r2SCAN+rVV10 on rescaled PBEsol geometries predicts that the solute Mo on the (111) surface of Cu (space group Fm-3m) (unreconstructed, with the A step (close-packed, with a square microfacet), on the vicinal (557) surface with terraces 12.4 Å wide, one Mo per 7.6 Å of step, with Mo attached to the step as an adatom) (remark: relaxed with another moment than this method's; a lower electronic state may be missing) has a Mo magnetic moment of 3.2 μ_B.